DFT results

HSE06 run on a-O₆₀Zn₂₀Sn₂₀, Hf_Sn (remark: this method failed its lab check; a learned potential made the glass) finished: σ of ε(+1/0) − E_VBM over sites = 0.22 eV
HSE06 run on a-O₆₃.₆₄La₁₈.₁₈Si₁₈.₁₈, Sn_Si (remark: this method failed its lab check; a learned potential made the glass; the carrier often lies away from the defect) finished: σ of ε(+1/0) − E_VBM over sites = 0.37 eV
HSE06 run on a-O₆₀Ga₄₀, Cuᵢ (remark: this method failed its lab check; a learned potential made the glass; often metastable) finished: σ of ε(+1/-1) − E_VBM over sites = 0.35 eV
HSE06 run on amorphous HfSiO4, Ti on Si's site (remark: this method failed its lab check; a learned potential made the glass; the carrier often lies away from the defect) finished: σ of ε(+1/0) − E_VBM over sites = 0.13 eV